DFT results

Task: estimate the r2SCAN+D3(BJ) result for a (1 0 0)-oriented surface of orthorhombic perovskite VCaO3 (slab thickness = 10.6 Å) (remark: doubtful: it includes the strain energy of another functional's geometry).
Answer: surface energy per unit area 1.22 J m⁻²

Q: What does DFT (PBEsol) give for a neutral S vacancy defect (site 2 of 4) in Zn3HgS2Se2 (space group No. 156) (48-atom supercell, referenced to the pure elements)?
A: The formation energy is 1.39 eV.

Q: What does HSE12s give for Te replacing S in CuKS (space group No. 62) (1 out of 8)?
A: The theoretical largest energy gap near the Fermi level is 3.166 eV and the theoretical gap between the highest occupied and lowest unoccupied levels is 3.166 eV.

Task: estimate the DFT (PBEsol) result for the (100) surface of Cd2HgS2Se (space group Cmc21) (12.6 Å film).
Answer: surface energy per unit area 0.37 J m⁻²

Q: What does r2SCAN meta-GGA give for Mn replacing Hf (13-fold site) in Hf5Te4 (space group No. 87) (1 out of 15)?
A: The density of electronic states g(E) within roughly 0.4 eV on either side of the Fermi level is 0.574 states/eV per atom, the DOS spin polarization near EF is 3.24 %, the total magnetic moment per cell is 2.981 Bohr magnetons and the largest on-site spin moment is 4.078 Bohr magnetons.

Task: estimate the HSE06 hybrid DFT result for Al4Co8Sc3Zr (space group No. 221) (remark: doubtful).
Answer: heat of formation -0.45 eV atom⁻¹

Q: What does HSEsol give for a (1 0 0)-oriented surface of AlZn3Ca (space group No. 107) (slab thickness = 10.4 Å)?
A: The work function Φ is 3.85 eV.

Task: estimate the SevenNet-l3i5 (machine-learned potential) result for a neutral Fe vacancy defect in Fe2Y3Ge7 (space group No. 10) (24-atom supercell, referenced to the pure elements).
Answer: formation energy 0.45 eV

Task: estimate the r2SCAN+SOC result for Sn2AuAg5 (space group No. 38) (remark: doubtful).
Answer: density of electronic states g(E) within roughly 0.4 eV on either side of the Fermi level 0.298 states/eV per atom

Task: estimate the HSE06 hybrid DFT result for Te replacing Se (5-fold site) in In6IrSe2S (space group No. 1) (1 out of 6) (remark: doubtful: it includes the strain energy of another functional's geometry).
Answer: energy of substitution 0.36 eV

Q: What does DFT (PBEsol) give for a (1 1 0)-oriented surface of Zr2Ni2Ge3 (space group No. 63) (slab thickness = 7.6 Å)?
A: The surface energy per unit area is 1.98 J m⁻².

Task: estimate the DFT (PBEsol) result for GaCr2 (space group No. 139).
Answer: theoretical E_gap 0.00 eV

Task: estimate the optPBE-vdW result for a (0 1 0)-oriented surface of Bi2BaO6 (space group No. 70) (slab thickness = 8.1 Å).
Answer: ionization energy 6.59 eV

Task: estimate the SG4 result for S substituting for P in BaPt2P (space group I41/amd) (1 in 8).
Answer: density of electronic states g(E) within roughly 0.4 eV on either side of the Fermi level 0.326 states/eV per atom

Q: What does HSE12 give for a (1 0 1)-oriented surface of SnInCu (space group No. 131) (slab thickness = 3.6 Å)?
A: The work function Φ is 4.18 eV.

Q: What does r2SCAN+rVV10 give for Ga replacing Ge in melilite-type FeBa2Ge2O7 (1 out of 8)?
A: The total magnetic moment per cell is 17 Bohr magnetons and the largest on-site spin moment is 3.571 Bohr magnetons.